DFT results

B27-TiB / r2SCAN meta-GGA / magnetic moment: 0.00 μ_B/atom
SrS$_3$ (strontium sulfide) (space group Pc) / r2SCAN meta-GGA / magnetic moment: 0.00 μ_B/atom
BeCdSn$_2$P$_4$ (beryllium cadmium tin phosphide) (space group I$\bar{4}$) / r2SCAN meta-GGA / magnetic moment: 0.00 μ_B/atom
CaWO4 (space group I41/a) / r2SCAN meta-GGA / magnetic moment: 0.00 μ_B/atom
Zr$_2$TaC$_2$ (zirconium tantalum carbide) (space group C2/c) / r2SCAN meta-GGA / magnetic moment: 0.00 μ_B/atom
CaRhIn4 (space group Pmma) / r2SCAN meta-GGA / magnetic moment: 0.00 μ_B/atom
Be2Pb2AsP3 (space group C2) / r2SCAN meta-GGA / magnetic moment: 0.00 μ_B/atom
intermetallic TaSn (space group P2$_1$3) / r2SCAN meta-GGA / magnetic moment: 0.00 μ_B/atom
ThTaN$_3$ (thorium tantalum nitride) (space group Pnma) / r2SCAN meta-GGA / magnetic moment: 0.00 μ_B/atom
Ba$_2$ZnGe$_2$O$_7$ (space group P$\bar{4}$2$_1$m) / r2SCAN meta-GGA / magnetic moment: 0.00 μ_B/atom
intermetallic LiCu$_3$ (space group I4/mmm) / r2SCAN meta-GGA / magnetic moment: 0.00 μ_B/atom
V3GaC (space group Cmcm) / r2SCAN meta-GGA / magnetic moment: 0.00 μ_B/atom
intermetallic Ti$_5$Nb (space group Cm) / r2SCAN meta-GGA / magnetic moment: 0.00 μ_B/atom
HgCd2O3 (space group C2/m) / r2SCAN meta-GGA / magnetic moment: 0.00 μ_B/atom
Fe3Ni12Zn (space group P4/mmm) / r2SCAN meta-GGA / magnetic moment: 1.07 μ_B/atom
intermetallic MnNi$_2$ (space group I4$_1$/amd) / r2SCAN meta-GGA (remark: the magnetic order is undecided) / magnetic moment: 1.63 μ_B/atom
ScFe6Ga6 (space group Immm) / r2SCAN meta-GGA / magnetic moment: 1.00 μ_B/atom
ordered Sr$_{0.5}$Ca$_{0.5}$Al$_2$ (space group Imm2) / r2SCAN meta-GGA / magnetic moment: 0.00 μ_B/atom
Zr$_5$Ge$_3$ (zirconium germanide) (space group P6$_3$/mcm) / r2SCAN meta-GGA / magnetic moment: 0.00 μ_B/atom
SrAl$_2$O$_4$ (strontium aluminum oxide) (space group P2$_1$) / r2SCAN+rVV10 / magnetic moment: 0.00 μ_B/atom
intermetallic Ti$_3$Sn (space group Cmcm) / r2SCAN meta-GGA / magnetic moment: 0.00 μ_B/atom
LiSnSe$_2$ (lithium tin selenide) (space group P$\bar{1}$) / r2SCAN meta-GGA / magnetic moment: 0.00 μ_B/atom
Sr$_5$Ga$_6$O$_{14}$ (strontium gallium oxide) (space group P2$_1$/c) / r2SCAN meta-GGA / magnetic moment: 0.00 μ_B/atom
ordered In$_{0.75}$Ga$_{0.25}$N (space group Cm) / r2SCAN meta-GGA / magnetic moment: 0.00 μ_B/atom
InGa2N3 (space group Cm) / r2SCAN+rVV10 / magnetic moment: 0.00 μ_B/atom
Hf$_3$SnO$_8$ (hafnium tin oxide) (space group P2) / r2SCAN meta-GGA / magnetic moment: 0.00 μ_B/atom
AlOF (space group Pnma) / r2SCAN meta-GGA / magnetic moment: 0.00 μ_B/atom
LaSi (lanthanum silicide) (space group Cmcm) / r2SCAN meta-GGA / magnetic moment: 0.00 μ_B/atom
Y$_3$ThN$_4$ (yttrium thorium nitride) (space group Cmmm) / r2SCAN meta-GGA / magnetic moment: 0.00 μ_B/atom
theta-TaN / r2SCAN meta-GGA / magnetic moment: 0.00 μ_B/atom
Lu$_5$Ge$_3$ (lutetium germanide) (space group P6$_3$/mcm) / r2SCAN meta-GGA / magnetic moment: 0.00 μ_B/atom
Cd2Ge2As3N (space group C2) / r2SCAN meta-GGA / magnetic moment: 0.00 μ_B/atom